crystal	symmetry	system	theory	remark	result
hydroxylated α-cristobalite SiO<sub>2</sub>(101) (single silanols, 4.9 OH/nm²)	-	band of the bend of OH bonded to Si (mixed with the Si-O stretch of OH bonded to Si; the lower in wavenumber of 2 such; 2 modes per cell) at the reacting site before the step O-H* + MoOCl4 → O-MoOCl3* + HCl, 1.6 nm² cell	rev-vdW-DF2	such values missed their lab check in r2SCAN+rVV10	harmonic wavenumber (intensity-weighted mean) 901 cm-1
beta-Si3N4	P63/m	C on N's site next to C on Si's site, charge +2, C1 but nearly Cs symmetry, local vibrational mode: the 2nd highest of 3	HSE06 at r2SCAN's lattice	-	harmonic wavenumber 1325 cm-1
Si(001)-(2×1) surface terminated with hydrogen except at the reaction site	-	band of the rock of SiH3 bonded to Si (2 modes per cell) at the reacting site after the step Si2H6(g) → SiH3* + SiH3* (at neighbouring atoms of two dimers in one row (bare Si and bare Ge)), 2.4 nm² cell	r2SCAN+rVV10	the product may have lower forms	harmonic wavenumber (intensity-weighted mean) 520 cm-1; harmonic wavenumber with D in place of H 407 cm-1